With r2SCAN+rVV10, we obtain for Cs3KTl2H6 (cesium potassium thallium hydride) [P-3m1, #164] a ΔE_f of -0.23 eV/atom.
Calculations on LaPd2Si (lanthanum palladium silicide) [Pnma, #62] with r2SCAN meta-GGA yield a ΔE_f of -0.94 eV/atom.
With r2SCAN meta-GGA, we obtain for the La-Mg-Pt-Al compound La2Mg3Pt2Al [Cm, #8] a width of the energy range where the principal components of Re ε differ in sign of 0.00 eV and an absorptive part ε_2 of the interband dielectric function averaged from 800 to 2500 nm of 35.
With r2SCAN+rVV10, we obtain for Y3SbTe2 [P-3m1] a V/N of 29.2 Å^3/atom.
With r2SCAN meta-GGA, we obtain for MnFeAl [I4mm] an unscreened free-carrier plasma energy ħω_p of 5.80 eV, a smallest principal value of unscreened ħω_p of 5.75 eV, a ħω of the lowest plasmon of 17.11 eV, a plasmonic quality factor −ε_1/ε_2 at 633 nm of 0.13, a solar absorptance α_s (opaque) of 41 % and a visible transmittance T_vis at a film thickness of 10 nm of 30 %.
With r2SCAN meta-GGA, we obtain for SrPdAg [Cmcm] a mean Bader charge on strontium atoms of 1.32 e, a mean Bader charge on palladium atoms of -0.94 e and a mean Bader charge on silver atoms of -0.38 e.
Calculations on KLiHgS2 (potassium lithium mercury sulfide) [I-4m2, #119] with r2SCAN shifted to the HSE06 gap yield a calculated absorption onset relative to the band gap of 0.07 eV, a direct absorption edge (α = 10 μm⁻¹) of 2.87 eV, a coefficient of direct absorption for 589 nm light of 1.4 per μm and a maximum theoretical PV efficiency for a 0.5-micrometer-thick absorber (direct absorption only) of 21.1 %.
Calculations on Li2S2 [P42/mnm] with r2SCAN meta-GGA yield a V/N of 19.4 Å^3/atom.
Calculations on PuCl4F [I4/m] with r2SCAN+rVV10 yield a Pugh's ratio B/G of 1.51, a longitudinal acoustic velocity of 2.73 km s⁻¹, a transverse sound velocity of 1.62 km s⁻¹, an average speed of sound of 1.79 km s⁻¹, a θ_Debye of 178 K and a minimum lattice contribution to the thermal conductivity of 0.37 W m-1 K-1.
Calculations on NbLiSiO5 [C2/c, #15] with r2SCAN meta-GGA yield a hole effective mass at 3° from the normal to the bc plane of 1.9 mₑ, a hole effective mass m_h* at 3° from [001] of 4.1 mₑ and an effective mass of holes in the b direction of 6.6 mₑ.
Calculations on the Nb-Ni-Pt compound NbNi2Pt8 [C2/m, #12] with r2SCAN meta-GGA yield a mean Bader charge on niobium atoms of 1.75 e, a mean Bader charge on nickel atoms of 0.48 e and a mean Bader charge on platinum atoms of -0.34 e.
Calculations on Al2CrF9 [P-3m1] with r2SCAN+U shifted to the HSE06 gap yield an ordinary refractive index at 589 nm of 1.40 and a refractive index at 589 nm for light polarized along c of 1.41.
Calculations on CsAsS [C2/m, #12] with r2SCAN+rVV10 yield a mean Bader atomic volume of cesium of 36.7 Å^3, a mean Bader atomic volume of arsenic of 28.1 Å^3 and a mean Bader atomic volume of sulfur of 32.5 Å^3.
With r2SCAN+rVV10 shifted to the HSE06 gap, we obtain for C24H28N2 [P-1, #2] a calculated absorption onset relative to the band gap of 0.19 eV, a direct absorption edge (α = 10 μm⁻¹) of 2.64 eV, a coefficient of direct absorption for 589 nm light of 0.00 per μm and a maximum theoretical PV efficiency for a 0.5-micrometer-thick absorber (direct absorption only) of 9.5 %.
With r2SCAN meta-GGA, we obtain for SrPaF6 (strontium protactinium fluoride) [Fm-3m, #225] a Pa-projected spin moment magnitude from a calculation with spin-orbit coupling of 0.75 μ_B and a net spin magnetisation including spin-orbit coupling of 0.95 μB per formula unit.
With r2SCAN meta-GGA, we obtain for BaPt5Ge3 (barium platinum germanide) [Cmcm, #63] a minimum platinum–germanium bond distance d_min of 2.38 Å and a minimum barium–germanium bond distance d_min of 3.45 Å.